Computed values

A (11-20) slab of Cs2PtF6 (cesium hexafluoroplatinate(IV)) (No. 164) (film thickness 9.3 Å) was studied in HSE06 hybrid DFT, where its EA equals 3.16 eV.